At the r2SCAN+rVV10 level, the band of the rock of CH3 bonded to Mo (the higher in wavenumber of 2 such; one mode per cell) at the reacting site after the step O-MoCl4* + AlMe3 → O-MoMeCl3* + AlMe2Cl (earlier: MoCl5 binds at O-H and loses Cl as HCl) on (101) surface of α-cristobalite SiO2 with 4.9 Q³ silanols/nm² (1.6 nm² supercell) (remark: not checked against measurements; the product may have lower forms) shows an infrared intensity (per cell, field normal to the surface) of 0.1 km/mol.

At the r2SCAN+rVV10 level, the band of the bend of OH bonded to two Hf (the 2nd highest in wavenumber of 6 such; 2 modes per cell) on a-HfO2 terminated by OH at an areal density of 6.7 nm⁻² (1.2 nm² supercell) (remark: not checked against measurements; one small patch, and a learned potential made the glass) shows an infrared intensity (per cell, field normal to the surface) of 15 km/mol.

At the GGA-PBEsol level, the band of the symmetric C-H stretch of CH3 bonded to N (5 modes per cell) at the reacting site after the step Hf(NMe2)4 → Hf(NMe2)3* + NMe2* on Ge(100)-p(2×2) (clean, buckled dimers) (1.3 nm² supercell) (remark: not checked against measurements; another conformer than in r2SCAN+rVV10; the product may have lower forms; rough, from few k-points) shows an infrared intensity (per cell, summed over both in-plane directions) of 450 km/mol.

At the rev-vdW-DF2 level, the band of the O-H stretch of OH bonded to Ga and In (mixed with the O-H stretch of OH bonded to two Zn; one mode per cell) at the reacting site after the step O-H* + O-SiH3* → (O)2SiH2* + H2 (earlier: SiH3(NiPr2) binds at O-H and loses NiPr2 as HNiPr2) on a-InGaZnO4 terminated by OH at an areal density of 6.9 nm⁻² (1.2 nm² supercell) (remark: not checked against measurements; one small patch, and a learned potential made the glass; the product may have lower forms) shows an infrared intensity (per cell, field normal to the surface) of 2.9 km/mol.

At the GGA-PBEsol level, the band of the bend of SiH bonded to three Si (2 modes per cell) at the reacting site after the step Ge2H6(g) → Ge2H5* + H* (at the two atoms of one dimer (bare Si and bare Si)) on otherwise H-terminated Si(001)-2×1 (2.4 nm² supercell) (remark: not checked against measurements; the product may have lower forms; rough, from few k-points) shows an infrared intensity (per cell, summed over both in-plane directions) of 440 km/mol.

At the r2SCAN+rVV10 level, the band of the rock of CH3 bonded to Si (mixed with the antisymmetric Si-C stretch of CH3 bonded to Si; the 3rd highest in wavenumber of 3 such; 2 modes per cell) at the reacting site before the step O-SiMe3* + Al2Me6 → O-Al2Me5* + SiMe4 (earlier: SiMe3(NMe2) binds at O-H and loses NMe2 as HNMe2) on hydroxylated α-Al2O3(0001), with 15.3 bridging OH per nm² (1.4 nm² cell) (remark: not checked against measurements) shows an infrared intensity (per cell, field normal to the surface) of 11 km/mol.

At the GGA-PBEsol level, the band of the Al-O stretch of O bonded to Al and Hf (mixed with the Hf-O stretch of O bonded to Al and Hf; one mode per cell) at the reacting site after the step O-H* + Hf(NMe2)4 → O-Hf(NMe2)3* + HNMe2 on (10-10) face of AlN whose topmost Al atoms each carry one OH and whose topmost N atoms each carry one H (0.9 nm² supercell) (remark: not checked against measurements; the product may have lower forms; rough, from few k-points) shows an infrared intensity (per cell, summed over both in-plane directions) of 150 km/mol.

At the GGA-PBEsol level, the band of the symmetric N-C stretch of CH3 bonded to N (one mode per cell) at the reacting site after the step N-H* + Mo(NtBu)2(NMe2)2 → N-Mo(NtBu)2(NMe2)* + HNMe2 on β-Si3N4(0001) (NH2: 6.0 nm⁻², NH: 6.0 nm⁻²) (1.5 nm² supercell) (remark: not checked against measurements; the product may have lower forms) shows an infrared intensity (per cell, field normal to the surface) of 1.1 km/mol.

According to GGA-PBEsol, the band of the symmetric C-H stretch of CH3 bonded to Si (the higher in wavenumber of 2 such; 2 modes per cell) at the reacting site after the step SiMe3(NMe2) → SiMe3* + NMe2* on bare GaN(10-10) surface (1.0 nm² supercell) (remark: not checked against measurements; the product may have lower forms) has an infrared intensity (per cell, field normal to the surface) of 16 km/mol.

According to rev-vdW-DF2, the band of the symmetric C-H stretch of CH2 bonded to C and Ir (one mode per cell) at the reacting site after the step Pt(MeCp)Me3 → C9H15Pt* + H* (Pt(MeCp)Me3 dissociates at a C-H bond of the ring's methyl) on bare iridium (111) substrate (1.0 nm² supercell) (remark: not checked against measurements; the product may have lower forms) has an infrared intensity (per cell, field normal to the surface) of 0.7 km/mol.

According to rev-vdW-DF2, the band of the antisymmetric C-H stretch of CH3 bonded to Al (2 modes per cell) at the reacting site after the step AlMe3 → AlMe2* + Me* on bare rhodium (111) substrate (1.0 nm² supercell) (remark: not checked against measurements; the product may have lower forms) has an infrared intensity (per cell, field normal to the surface) of 0.5 km/mol.

According to GGA-PBEsol, the band of the antisymmetric Si-C stretch of CH3 bonded to Si (mixed with the rock of CH3 bonded to Si; 2 modes per cell) at the reacting site after the step O-H* + SiMe3(NMe2) → O-SiMe3* + HNMe2 on (110) face of GaAs whose topmost Ga atoms each carry one OH and whose topmost As atoms each carry one H (1.4 nm² supercell) (remark: not checked against measurements; the product may have lower forms; rough, from few k-points) has an infrared intensity (per cell, summed over both in-plane directions) of 2.4 km/mol.

According to rev-vdW-DF2, the band of the antisymmetric Si-C stretch of CH3 bonded to Mo and Si (one mode per cell) at the reacting site after the step SiMe3(NMe2) → SiMe3* + NMe2* on bare molybdenum (110) substrate (1.1 nm² supercell) (remark: not checked against measurements; the product may have lower forms) has an infrared intensity (per cell, field normal to the surface) of 0.0 km/mol.

According to GGA-PBEsol, the band of the bend of OH bonded to Hf and two Zr (the lower in wavenumber of 2 such; one mode per cell) at the reacting site after the step O-H* + O-HfCl3* → (O)2HfCl2* + HCl (earlier: HfCl4 binds at O-H and loses Cl as HCl) on ZrO2(-111) (monoclinic, hydroxylated, 4.5 bridging OH/nm²) (1.3 nm² supercell) (remark: not checked against measurements; the product may have lower forms) has an infrared intensity (per cell, field normal to the surface) of 12 km/mol.

At the rev-vdW-DF2 level, the band of the bend of OH bonded to three La (mixed with the bend of OH bonded to two La; the 3rd highest in wavenumber of 3 such; 5 modes per cell) at the reacting site before the step O-H* + MoO2Cl2 → O-MoO2Cl* + HCl on hydroxylated (0001) face of La2O3 in the hexagonal phase with an areal density of 10.0 OH per nm² (1.2 nm² supercell) (remark: not checked against measurements; one of several forms of this termination; less sure, as it couples to atoms that were held) shows an infrared intensity (per cell, field normal to the surface) of 17 km/mol.

At the GGA-PBEsol level, the band of the rock of CH3 bonded to Si (mixed with the antisymmetric Si-C stretch of CH3 bonded to Si; the 3rd highest in wavenumber of 3 such; 2 modes per cell) at the reacting site after the step SiMe3(NMe2) → SiMe3* + NMe2* on bare gold (111) substrate (1.2 nm² supercell) (remark: not checked against measurements; the real surface's full reconstruction is left out; the product may have lower forms) shows an infrared intensity (per cell, field normal to the surface) of 0.0 km/mol.